{"formula": "alpha-Ga2O3", "sg": "R-3c", "case": "interstitial F", "xc": "r2SCAN", "net atomic charge of F from Bader analysis, defect charge state +3 [e]": -0.77, "net atomic charge of F from Bader analysis, defect charge state +1 [e]": -0.79, "net atomic charge of F from Bader analysis, defect charge state -1 [e]": -0.81}
{"formula": "rutile SnO2", "sg": "P42/mnm", "case": "F on O's site", "xc": "r2SCAN", "net atomic charge of F from Bader analysis, defect charge state +1 [e]": -0.79}
{"formula": "zeta-Nb2O5", "case": "F_O center, 8f site, 2-fold Nb coordination, ⟨d⟩ = 1.94 Å", "xc": "r2SCAN", "net atomic charge of F from Bader analysis, defect charge state +1 [e]": -0.73}
{"formula": "zircon-type HfSiO4", "case": "F_O center", "xc": "r2SCAN", "net atomic charge of F from Bader analysis, defect charge state +1 [e]": -0.88, "net atomic charge of F from Bader analysis, defect charge state -1 [e]": -0.78}